According to DFT-LDA, monoclinic Ag2HfCl2Br4 (space group #12) has a theoretical Eg (direct) of 2.120 eV.
At the PET-MAD-S 1.6 (machine-learned potential) level, cubic W2ZnO4 (space group #227) shows a lowest q = 0 optical phonon frequency ν_opt (minus sign if imaginary) of -510.6 cm^-1.
At the r2SCAN meta-GGA level, triclinic CsRb2GaF6 (space group #2) (remark: doubtful) shows a hole effective mass mh* harmonically averaged over directions of 4.599 m0.
At the DFT (PBEsol) level, rhombohedral KIF6 (space group #148) shows a lowest q = 0 optical phonon frequency ν_opt (minus sign if imaginary) of -41.38 cm^-1, a one-third of the trace of the high-frequency dielectric tensor of 2.380, a long-wavelength refractive index n∞ averaged over polarisation directions of 1.543 and a refractive index difference ne − no of 0.031.
According to HSE06 hybrid DFT, BaTa2O6 (space group C2/m) (remark: doubtful) has a hole effective mass mh* harmonically averaged over directions of 1.264 m0.
According to HSE12s, hexagonal ZnNi2Cu3 (space group #191) has a volume per atom of 13 Å³ per atom.
According to HSE06 hybrid DFT, monoclinic In2Ti2O7 (space group #12) ((001)-plane biaxial strain: -1%) has an a of 6.402 Å, a unit-cell parameter b of 8.982 Å, a cell length c of 5.251 Å, a density of 4.889 g/cc, an average nearest-neighbour interatomic distance of 1.873 Å and a shortest center-to-vertex distance in the O coordination polyhedron of 1.784 Å.
According to rVV10, rhombohedral Zr3S2Se4 (space group #146) (uniaxially strained by -2% along [0001]) (remark: without LO-TO splitting) has an ω_max(Γ) of 289 cm^-1.